First-principles data

We ran harmonic phonons (r²SCAN, with PBEsol+U's Born charges) on CuSeO4 (space group Pnma) and found that its r2SCAN-calculated energy of zero-point motion is 71.9 meV/atom, its highest phonon frequency calculated with r2SCAN is 951 1/cm, its minimum r2SCAN phonon frequency at cell-doubling zone-boundary points (negative if imaginary) is 45 1/cm, its high-to-low edge ratio of the lowest-lying vibrational band gap at the r2SCAN level (1 if no gap opens) is 1.26 and its harmonic ρc_v(298 K) from r2SCAN is 2.458 MJ/(m³·K).